With SevenNet-0 (machine-learned potential), we obtain for Au₃O₈Pb₂Sb₃ (R32) a min. optical phonon freq. at Γ (imag. as negative) of -226.6 cm⁻¹.

Calculations on O₄VW (Cmmm) (+0.5% uniaxial strain along [010]) with PBE yield an a-axis lattice constant of 6.646 Å, a lattice parameter b of 6.887 Å, a unit-cell parameter c of 2.857 Å, a ρ_calc of 7.589 g/cm^3, a mean nearest-neighbour distance of 1.970 Å and a smallest first-neighbour distance of oxygen of 1.942 Å.

Calculations on LiVNCl (P-6m2) with LDA (remark: doubtful: it includes the strain energy of another functional's geometry) yield an E_form of -1.28 eV atom⁻¹.

Calculations on HfTe2 (P-3m1) with r²SCAN+rVV10 yield a N(E) within ~0.2 eV of E_F of 0.149 states/eV per atom.

Calculations on LiO₄Ti₃ (Cmmm) (at 10 GPa) with PBE+U yield a N(E) within ~0.2 eV of E_F of 0.348 states/eV per atom.

With PBEsol, we obtain for a sheet of SnCrTe3 an ionization potential of 4.83 eV.

Calculations on Al₂O₆ScY (P2₁/c) with PBE0+D3(BJ) yield a computed energy gap of 5.72 eV.

Calculations on CaCoMg₄ (Cmmm) with PBE yield a maximum atom-resolved spin moment of 0.670 μB.